{"formula": "InMgLi2 (110) surface", "sg": "#225", "case": "7.0 Å thin film", "xc": "r2SCAN", "surface formation energy [J m-2]": 0.74}
{"formula": "rutile MoO2 (110) surface", "sg": "#136", "case": "6.9 Å thin film", "xc": "HISS", "remark": "doubtful: it includes the strain energy of another functional's geometry", "surface formation energy [J m-2]": 1.39}
{"formula": "Ru3V2Ge2 (11-20) surface", "sg": "#160", "case": "4.1 Å thin film", "xc": "HISS", "remark": "doubtful: it includes the strain energy of another functional's geometry", "surface formation energy [J m-2]": 2.44}
{"formula": "Au3Sr (10-10) surface", "sg": "#166", "case": "12.1 Å thin film", "xc": "r2SCAN", "surface formation energy [J m-2]": 0.81}